Q: What does r²SCAN, from the elastic constants give for chalcopyrite BeSiAs2 in No. 122?
A: The compressional wave speed in the polycrystal is 6.42 km s⁻¹, the S-wave velocity VS of the polycrystalline aggregate is 3.95 km s⁻¹ and the elastic Debye temperature is 484 K.

Task: estimate the r²SCAN+U, from the elastic constants result for LiVOF3 in No. 4.
Answer: compressional wave speed in the polycrystal 5.21 km s⁻¹, S-wave velocity VS of the polycrystalline aggregate 3.14 km s⁻¹ and elastic Debye temperature 439 K

Task: estimate the r²SCAN, from the elastic constants result for Al4CO4 in No. 36.
Answer: compressional wave speed in the polycrystal 9.26 km s⁻¹, S-wave velocity VS of the polycrystalline aggregate 5.16 km s⁻¹ and elastic Debye temperature 736 K

Q: What does r²SCAN+U, from the elastic constants give for CaMnF6 in No. 148?
A: The compressional wave speed in the polycrystal is 3.53 km s⁻¹, the S-wave velocity VS of the polycrystalline aggregate is 2.38 km s⁻¹ and the elastic Debye temperature is 279 K.

Q: What does r²SCAN+rVV10, from the elastic constants give for CuZnGaTe3 in No. 8?
A: The compressional wave speed in the polycrystal is 3.93 km s⁻¹, the S-wave velocity VS of the polycrystalline aggregate is 2.13 km s⁻¹ and the elastic Debye temperature is 233 K.

Task: estimate the r²SCAN+rVV10, from the elastic constants result for Sc4C3 in No. 220.
Answer: compressional wave speed in the polycrystal 7.56 km s⁻¹, S-wave velocity VS of the polycrystalline aggregate 4.37 km s⁻¹ and elastic Debye temperature 611 K

Q: What does r²SCAN, from the elastic constants give for Cu3AlSe4 in No. 121?
A: The compressional wave speed in the polycrystal is 4.28 km s⁻¹, the S-wave velocity VS of the polycrystalline aggregate is 1.80 km s⁻¹ and the elastic Debye temperature is 218 K.

Task: estimate the r²SCAN+rVV10, from the elastic constants result for NaMo3Se3 in No. 176.
Answer: compressional wave speed in the polycrystal 3.56 km s⁻¹, S-wave velocity VS of the polycrystalline aggregate 1.98 km s⁻¹ and elastic Debye temperature 209 K

Task: estimate the r²SCAN+U, from the elastic constants result for Mn3Ga2O8 in No. 12.
Answer: compressional wave speed in the polycrystal 6.72 km s⁻¹, S-wave velocity VS of the polycrystalline aggregate 3.63 km s⁻¹ and elastic Debye temperature 523 K

Q: What does r²SCAN, from the elastic constants give for SrCa2Y6O12 in No. 174?
A: The compressional wave speed in the polycrystal is 6.49 km s⁻¹, the S-wave velocity VS of the polycrystalline aggregate is 3.65 km s⁻¹ and the elastic Debye temperature is 498 K.

Task: estimate the r²SCAN, from the elastic constants result for Y2ScN3 in No. 164.
Answer: compressional wave speed in the polycrystal 8.15 km s⁻¹, S-wave velocity VS of the polycrystalline aggregate 4.98 km s⁻¹ and elastic Debye temperature 686 K